Simulation summary

ScHfPt2SnBi (space group P-4m2, tetragonal); r2SCAN with the gap of HSE06, with independent particles; extinction coefficient k of the film at 365 nm: 2.80; index of refraction of the film at 365 nm: 3.48
Ta3V5O20 (space group P1, triclinic); r2SCAN+U (remark: without LO-TO splitting); highest-frequency Γ mode without LO–TO splitting: 1062 cm^-1